First-principles data

HSE06 run on Cs2YCuBr6 [#225] finished: calculated minimum vertical gap between the valence and conduction bands = 4.38 eV
r2SCAN+rVV10 run on NaMgSb [#129] finished: calculated Kane energy at the minimum direct band gap = 0.59 eV, calculated offset of the absorption edge above Eg = 0.51 eV
r2SCAN run on LiBa2(BO3)F2 [#26] finished: density = 5.05 g/cm³, formation energy with respect to competing phases = 66 meV/atom, E_coh per atom = 5.68 eV per atom
HSE06+D3 run on NaLiCO3 [#189] finished: calculated minimum vertical gap between the valence and conduction bands = 6.41 eV, density = 2.33 g/cm³, formation energy with respect to competing phases = 14 meV/atom
r2SCAN+rVV10 run on RbPd2As2 [Cmcm] finished: volume = 24.3 A^3/atom
Boltzmann equation in PET-MAD, on a structure that the potential relaxed and DFT didn't run on beta-ZrNI, temperature: 300 finished: average lattice thermal conductivity at 300 K from the Boltzmann transport equation with a machine-learned potential = 12.32 W m⁻¹ K⁻¹, average isotopically pure lattice thermal conductivity at 300 K (BTE, machine-learning potential) = 12.40 W m⁻¹ K⁻¹, phonon ⟨Γ/ω⟩ at 300 K (MLIP, BTE) = 1.4 %, wave-like tunneling fraction of κL at 300 K from the Boltzmann transport equation with a machine learning potential = 1 %, MLIP-BTE ratio of four-phonon to total scattering for heat-conducting modes at T = 300 K = 6 %, phonon mean free path at 50% cumulative lattice thermal conductivity at 300 K (BTE, machine-learning potential) = 88.5 nm
HSE06 run on double perovskite Ba2ScTaO6 finished: E_f = -3.32 eV per atom
PBEsol run on CdIn3Sb4 [#215] finished: E_f = -0.01 eV per atom
r2SCAN+rVV10 run on Lu2PtCO2 [#71] finished: E_f = -2.34 eV per atom
HSE06 run on Li2Ge2O5 [Ccc2] finished: calculated minimum vertical gap between the valence and conduction bands = 5.48 eV
r2SCAN+rVV10 run on Li2ICl [#227] finished: E_f = -1.69 eV per atom
r2SCAN run on MnAgAs [#129] finished: E_f = -0.22 eV per atom
phonons alone in r2SCAN, at 300 K run on Ba2PtIrN2 [#123] finished: electronic mean free path ℓ at T = 300 K calculated with r²SCAN = 34.6 nm
r2SCAN+rVV10 run on Ba(ClO2)2 [#12] (remark: without LO-TO splitting) finished: highest-frequency Γ mode without LO–TO splitting = 830 cm^-1
r2SCAN+rVV10 run on Hg4ZrCl5 [#38] finished: E_f = -1.17 eV per atom
LDA run on LiAlI4 [P-42c] finished: E_f = -0.83 eV per atom